DFT results

formula, case, theory, remark, min E_seg vs. substitutional solute in bulk Cu (E_seg < 0: segregation favored) [eV]
Ar at the Σ13 (320)[001] STGB in fcc Cu, solute coverage of one atom per 0.69 nm², DFT-PBEsol, the same calculation in r2SCAN missed its lab check, -1.48